[r2SCAN] AgGeSiP3 (Cm), anion: P: reaction energy for hydrolysis to PH₃ = -1.68 eV per H₂O
[r2SCAN+rVV10] monoclinic HgSn₃SbP (P2₁/m, #11), anion: P: reaction energy for hydrolysis to PH₃ = -0.45 eV per H₂O